{"compound": "AlIr2La2Mg", "space_group": "Ibam", "system": "193Ir Mössbauer spectrum", "method": "DFT-r2SCAN", "Ir Mössbauer isomer shift with respect to iridium metal [mm/s]": 1.97}
{"compound": "B4Fe2IrRh2Y2", "space_group": "Fmmm", "system": "193Ir Mössbauer spectrum", "method": "DFT-r2SCAN", "Ir Mössbauer isomer shift with respect to iridium metal [mm/s]": 0.76}
{"compound": "AlHfIr", "space_group": "Pnma", "system": "193Ir Mössbauer spectrum", "method": "DFT-r2SCAN", "Ir Mössbauer isomer shift with respect to iridium metal [mm/s]": 1.83}
{"compound": "BaIn2Ir4Sn4", "space_group": "I-42m", "system": "193Ir Mössbauer spectrum", "method": "DFT-r2SCAN", "Ir Mössbauer isomer shift with respect to iridium metal [mm/s]": -0.72}
{"compound": "CaIrO6Y2", "space_group": "P2_1/c", "system": "193Ir Mössbauer spectrum", "method": "DFT-r2SCAN", "Ir Mössbauer isomer shift with respect to iridium metal [mm/s]": -1.08}
{"compound": "Fe3Ir2Pt", "space_group": "P4/mmm", "system": "193Ir Mössbauer spectrum", "method": "DFT-r2SCAN", "Ir Mössbauer isomer shift with respect to iridium metal [mm/s]": 0.57}
{"compound": "Ga4IrNi3Y2", "space_group": "P-4m2", "system": "193Ir Mössbauer spectrum", "method": "DFT-r2SCAN", "Ir Mössbauer isomer shift with respect to iridium metal [mm/s]": 0.29}
{"compound": "BaGaIr2P", "space_group": "I4mm", "system": "193Ir Mössbauer spectrum", "method": "DFT-r2SCAN", "Ir Mössbauer isomer shift with respect to iridium metal [mm/s]": -0.46}
{"compound": "As3IrNi4Y2", "space_group": "P-4m2", "system": "193Ir Mössbauer spectrum", "method": "DFT-r2SCAN", "Ir Mössbauer isomer shift with respect to iridium metal [mm/s]": 0.34}
{"compound": "Ir3O9Sr2", "space_group": "I23", "system": "193Ir Mössbauer spectrum", "method": "DFT-r2SCAN", "Ir Mössbauer isomer shift with respect to iridium metal [mm/s]": -0.21}
{"compound": "Ga3IrLa2Pt4", "space_group": "P-4m2", "system": "193Ir Mössbauer spectrum", "method": "DFT-r2SCAN", "Ir Mössbauer isomer shift with respect to iridium metal [mm/s]": -0.05}
{"compound": "Al4Ge2IrY2", "space_group": "I4/mmm", "system": "193Ir Mössbauer spectrum", "method": "DFT-r2SCAN", "Ir Mössbauer isomer shift with respect to iridium metal [mm/s]": 0.91}
{"compound": "Ti2Mn2Ir2ZnAl", "space_group": "P-4m2", "system": "193Ir Mössbauer spectrum", "method": "DFT-r2SCAN", "Ir Mössbauer isomer shift with respect to iridium metal [mm/s]": 0.98}
{"compound": "FeGe2IrMg2", "space_group": "Ibam", "system": "193Ir Mössbauer spectrum", "method": "DFT-r2SCAN", "Ir Mössbauer isomer shift with respect to iridium metal [mm/s]": -0.63}
{"compound": "BaIrP", "space_group": "Cmce", "system": "193Ir Mössbauer spectrum", "method": "DFT-r2SCAN", "Ir Mössbauer isomer shift with respect to iridium metal [mm/s]": 0.47}
{"compound": "Pd3IrSe8", "space_group": "R-3m", "system": "193Ir Mössbauer spectrum", "method": "r2SCAN+rVV10", "Ir Mössbauer isomer shift with respect to iridium metal [mm/s]": -0.49}
{"compound": "TaMnRuIr", "space_group": "F-43m", "system": "193Ir Mössbauer spectrum", "method": "DFT-r2SCAN", "Ir Mössbauer isomer shift with respect to iridium metal [mm/s]": 0.78, "QS(Ir) [mm/s]": 0.00}
{"compound": "H6IrMgNa", "space_group": "P-43m", "system": "193Ir Mössbauer spectrum", "method": "DFT-r2SCAN", "Ir Mössbauer isomer shift with respect to iridium metal [mm/s]": 0.61}
{"compound": "Ir2Tm5", "space_group": "C2/c", "system": "193Ir Mössbauer spectrum", "method": "DFT-r2SCAN", "Ir Mössbauer isomer shift with respect to iridium metal [mm/s]": 2.81}
{"compound": "Fe2IrPd", "space_group": "P4/mmm", "system": "193Ir Mössbauer spectrum", "method": "DFT-r2SCAN", "Ir Mössbauer isomer shift with respect to iridium metal [mm/s]": 0.64}
{"compound": "Ca8Ir2Pd", "space_group": "Cm", "system": "193Ir Mössbauer spectrum", "method": "DFT-r2SCAN", "Ir Mössbauer isomer shift with respect to iridium metal [mm/s]": 2.23}
{"compound": "Ir2NiRu", "space_group": "P4/mmm", "system": "193Ir Mössbauer spectrum", "method": "DFT-r2SCAN", "Ir Mössbauer isomer shift with respect to iridium metal [mm/s]": 0.66}
{"compound": "LaIrCuZn", "space_group": "R3m", "system": "193Ir Mössbauer spectrum", "method": "DFT-r2SCAN", "Ir Mössbauer isomer shift with respect to iridium metal [mm/s]": 1.23}
{"compound": "FeIrP2Sr", "space_group": "I-4m2", "system": "193Ir Mössbauer spectrum", "method": "DFT-r2SCAN", "Ir Mössbauer isomer shift with respect to iridium metal [mm/s]": 0.04}